Crystal & Space group & Theory & Result \\
\hline
Mg3InN & Pm-3m & r2SCAN & absorptive part of the interband relative permittivity at 0.5 eV 28; absorptive part of the interband relative permittivity at 0.75 eV 31; absorptive part of the interband relative permittivity at 1 eV 31; absorptive part of the interband relative permittivity at 1.25 eV 26; absorptive part of the interband relative permittivity at 1.5 eV 21; absorptive part of the interband relative permittivity at 2 eV 8.8 \\
CaMg8Zn4 & I4/mmm & r2SCAN & absorptive part of the interband relative permittivity at 0.5 eV 145; absorptive part of the interband relative permittivity at 0.75 eV 66; absorptive part of the interband relative permittivity at 1 eV 54; absorptive part of the interband relative permittivity at 1.25 eV 44; absorptive part of the interband relative permittivity at 1.5 eV 34; absorptive part of the interband relative permittivity at 2 eV 19 \\
Au6SnSb & I4/mmm & r2SCAN & absorptive part of the interband relative permittivity at 0.5 eV 99; absorptive part of the interband relative permittivity at 0.75 eV 78; absorptive part of the interband relative permittivity at 1 eV 47; absorptive part of the interband relative permittivity at 1.25 eV 45; absorptive part of the interband relative permittivity at 1.5 eV 34; absorptive part of the interband relative permittivity at 2 eV 23 \\
Sr2NiCu3Sb4 & P-4m2 & r2SCAN & absorptive part of the interband relative permittivity at 0.5 eV 86; absorptive part of the interband relative permittivity at 0.75 eV 44; absorptive part of the interband relative permittivity at 1 eV 16; absorptive part of the interband relative permittivity at 1.25 eV 8.3; absorptive part of the interband relative permittivity at 1.5 eV 7.0; absorptive part of the interband relative permittivity at 2 eV 6.2 \\
Sc2Ni2Sn & Immm & r2SCAN & absorptive part of the interband relative permittivity at 3 eV 13; absorptive part of the interband relative permittivity at 5 eV 8.3 \\
Rh2IrAl & I4/mmm & r2SCAN & absorptive part of the interband relative permittivity at 3 eV 23; absorptive part of the interband relative permittivity at 5 eV 6.3 \\
La2Ir3AgSn4 & P-4m2 & r2SCAN & absorptive part of the interband relative permittivity at 0.5 eV 67; absorptive part of the interband relative permittivity at 0.75 eV 58; absorptive part of the interband relative permittivity at 1 eV 36; absorptive part of the interband relative permittivity at 1.25 eV 26; absorptive part of the interband relative permittivity at 1.5 eV 14; absorptive part of the interband relative permittivity at 2 eV 12 \\
Chevrel phase ErMo6S8 & - & r2SCAN & absorptive part of the interband relative permittivity at 0.5 eV 7.8; absorptive part of the interband relative permittivity at 0.75 eV 3.1; absorptive part of the interband relative permittivity at 1 eV 2.1; absorptive part of the interband relative permittivity at 1.25 eV 1.7; absorptive part of the interband relative permittivity at 1.5 eV 4.3; absorptive part of the interband relative permittivity at 2 eV 15 \\